r2SCAN+U+rVV10 gives ZnMn2Br6 [C2/c] a largest local spin moment inside an integration sphere of 4.48 μ_B and a relative energy of the lowest-lying non-altermagnetic spin structure (lowest altermagnet taken as zero) of -0.3 meV per magnetic atom. DFT-HSE06 predicts that BiMnO4 [I41/amd] has a max. abs. magnetic moment per Mn atom (within atomic spheres) of 1.63 μ_B.